First-principles data

Calculations on S vacancy in Ge4SeS3 in P-1 (site 2i at 0.3 0.81 0.85) with r2SCAN+rVV10 with HSE06 band edges (remark: further charges may be stable) yield a (+2/0) CTL above the VBM of 0.41 eV, a (+2/0) CTL below the CBM of 1.22 eV, a (0/-2) CTL above the VBM of 0.84 eV and a (0/-2) CTL below the CBM of 0.79 eV.
Calculations on Y on Hf's site next to interstitial H in HfO2 in Pca21 with PBE0 yield a (+1/0) CTL above the VBM of 0.83 eV and a (0/-2) CTL above the VBM of 4.47 eV.
With r2SCAN+rVV10 with HSE06 band edges, we obtain for O on Cl's site in TaI2Cl3 in P-1 (site 2i at 0.1 0.78 0.61) a (0/-1) CTL above the VBM of 1.14 eV and a (0/-1) CTL below the CBM of 1.31 eV.
With hybrid DFT (HSE06), we obtain for the Vac_Ca defect in CaAl₂O₄ in P2₁/m a (+1/-1) CTL above the VBM of 0.64 eV, a (+1/-1) CTL below the CBM of 6.25 eV, a (-1/-2) CTL above the VBM of 0.97 eV and a (-1/-2) CTL below the CBM of 5.91 eV.
Calculations on the Li_Sr defect in SrLaGaO₄ in I4mm with DD-RSH-CAM yield a (+1/0) CTL above the VBM of 1.28 eV, a (+1/0) CTL below the CBM of 4.64 eV, a (0/-1) CTL above the VBM of 2.01 eV and a (0/-1) CTL below the CBM of 3.91 eV.
Calculations on the Vac_Te defect in alpha-GaTe (4i position, fractional coordinates 0.34, 0, 0.32) with DD-RSH-CAM yield a (+2/0) CTL above the VBM of 0.13 eV, a (+2/0) CTL below the CBM of 1.75 eV, a (0/-1) CTL above the VBM of 1.04 eV, a (0/-1) CTL below the CBM of 0.85 eV, a (-1/-2) CTL above the VBM of 1.31 eV and a (-1/-2) CTL below the CBM of 0.57 eV.
With r2SCAN with HSE06 band edges, we obtain for Se on Sb's site in YPtSb in F-43m (remark: further charges may be stable) a (+1/0) CTL above the VBM of 0.79 eV and a (+1/0) CTL below the CBM of 0.00 eV.
Calculations on the Fᵢ defect in InGaZnO₄ in P2/m (long-range-ordered alloy) with DFT (r2SCAN) (remark: F_i can rearrange into a lower defect) yield a (0/-1) CTL above the VBM of 0.20 eV.
With r2SCAN with HSE06 band edges, we obtain for As vacancy in CdGa4As4Se in R3m (site 3a at 0 0 0.05) (remark: further charges may be stable) a (+3/+1) CTL above the VBM of 0.07 eV, a (+3/+1) CTL below the CBM of 1.04 eV, a (+1/0) CTL above the VBM of 0.59 eV, a (+1/0) CTL below the CBM of 0.52 eV, a (0/-1) CTL above the VBM of 0.75 eV and a (0/-1) CTL below the CBM of 0.36 eV.
With r2SCAN with HSE06 band edges, we obtain for O vacancy in ScVO2(SeO3)2 in P21/c (site 4e at 0.5 0.57 0.97) a (+2/+1) CTL above the VBM of 1.52 eV, a (+2/+1) CTL below the CBM of 2.44 eV, a (+1/0) CTL above the VBM of 2.33 eV, a (+1/0) CTL below the CBM of 1.63 eV, a (0/-1) CTL above the VBM of 2.66 eV and a (0/-1) CTL below the CBM of 1.30 eV.
With r2SCAN with HSE06 band edges, we obtain for the N_O defect in MoTeO₆ in R3̄ a (+3/+2) CTL above the VBM of 1.86 eV and a (+3/+2) CTL below the CBM of 1.01 eV.
Calculations on Tl on Pb's site in Pb2Ti3O8 in C2/m with DD-RSH-CAM yield a (+1/-1) CTL above the VBM of 1.26 eV and a (+1/-1) CTL below the CBM of 2.41 eV.